DFT results

Calculations on the initial uptake of tricarbonyl(trimethylenemethane)ruthenium after the inhibitor HCOOH (100 Pa; a full layer wherever it stays) on bare TiN(100) surface relative to an amorphous Si3N4 surface with NH2 and NH densities of 4.3 and 4.3 nm⁻² (p_precursor = 10 Pa) with transition-state theory on optB88-vdW//r2SCAN+rVV10 (no better than guessing on published processes) (remark: r2SCAN+rVV10 missed its lab check on sticking probabilities; first steps on ideal surfaces, not a film's selectivity; one patch of a glass that a learned potential made; the limits are for a further step that takes 1 s or no time; the slab has a lower form; this approach missed its lab check on selectivity; uptake on Si3N4 is rough; uptake on TiN(100) is rough) yield a lower bound of log10 of the TiN(100)-to-Si3N4 uptake-rate ratio at 150 °C of -12.5, a lower bound of log10 of the TiN(100)-to-Si3N4 uptake-rate ratio at 250 °C of -10.1, a lower bound of log10 of the TiN(100)-to-Si3N4 uptake-rate ratio at 350 °C of -8.5, an upper limit of log10 of the uptake rate on TiN(100) over that on Si3N4 at 150 °C of -4.1, an upper limit of log10 of the uptake rate on TiN(100) over that on Si3N4 at 250 °C of -1.9 and an upper limit of log10 of the uptake rate on TiN(100) over that on Si3N4 at 350 °C of -1.5.